ordered HgS0.2Te0.8 (Imm2)
functional: revTPSS
calculated band gap: 0.00 eV